Simulation summary

According to r²SCAN, Zr5InSn3 (P6_3/mcm) has a resistivity times mean free path along worst axis of 36.5 ×10⁻¹⁶ Ω m².